Calculated properties

## diffusion of the pair of substitutional S and a vacancy on Si sites along the (114)[1-10] symmetric tilt grain boundary in C11b WSi2
PBEsol results
remark: not checked against measurements
migration barrier in the easiest direction minus the bulk's, plus the segregation energy: -1.83 eV

## diffusion of the Si self-interstitial along the coincidence interface of tetragonal MoSi2(110) with two sheets of graphene, 4:13 coincidence cell, 13.9° rotation, graphene strained 2.1% and 1.8%
RPBE+D4 results
remark: the same calculation in r2SCAN missed its lab check; an idealized interface; its electronic state is unsure; its dispersion energy is unsure
migration barrier in the easiest direction minus the bulk's, plus the segregation energy: -3.41 eV